CsRb2Au3As2 (space group #166) by r2SCAN meta-GGA => softest optical mode frequency at q = 0 (negative if unstable) 41.96 1/cm, mean electronic dielectric constant ε_∞ 6.886, long-wavelength index of refraction (isotropic average) 2.624
CaHOF (space group #160) by HSE06 hybrid DFT => calculated band gap 6.68 eV